r2SCAN+rVV10 gives the band of the O-H stretch of weakly hydrogen-bonded OH bonded to Si (the higher in wavenumber of 2 such; 3 modes per cell) at the reacting site before the step O-H* + Hf(OMe)4 → O-Hf(OMe)3* + MeOH on α-cristobalite SiO₂(101) with a single-silanol density of 4.9 nm⁻² (supercell cross-section 1.6 nm²) (remark: such values missed their lab check in r2SCAN+rVV10; rough for a hydrogen-bonded group) a Morse-estimated fundamental ν_01 of 3582 1/cm.
r2SCAN+rVV10 gives the band of the O-H stretch of weakly hydrogen-bonded OH bonded to Ga and W (one mode per cell) at the reacting site before the step O-WF5* + H2O → O-WF4(OH)* + HF (earlier: WF6 binds at O-H and loses F as HF) on amorphous InGaZnO4 with 6.9 OH per nm² (1.2 nm² cell) (remark: such values missed their lab check in r2SCAN+rVV10; one small patch, and a learned potential made the glass; rough for a hydrogen-bonded group) a Morse-estimated fundamental ν_01 of 3448 1/cm.
r2SCAN+rVV10 predicts that the band of the antisymmetric N-H stretch of hydrogen-bonded NH2 bonded to Si (one mode per cell) at the reacting site before the step N-H* + SiMe3(NMe2) → N-SiMe3* + HNMe2 on amorphous Si3N4 with 4.3 NH2 and 4.3 NH per nm² (1.2 nm² cell) (remark: such values missed their lab check in r2SCAN+rVV10; one small patch, and a learned potential made the glass; rough for a hydrogen-bonded group) has a Morse-estimated fundamental ν_01 of 3483 1/cm.
r2SCAN+rVV10 gives the band of the O-H stretch of weakly hydrogen-bonded OH bonded to three La (the higher in wavenumber of 2 such; 2 modes per cell) at the reacting site before the step O-H* + HfCl4 → O-HfCl3* + HCl on La₂O₃(0001) (hexagonal, hydroxylated, 10.0 OH/nm²) (supercell cross-section 1.2 nm²) (remark: such values missed their lab check in r2SCAN+rVV10; one of several forms of this termination; rough for a hydrogen-bonded group) a Morse-estimated fundamental ν_01 of 3591 1/cm.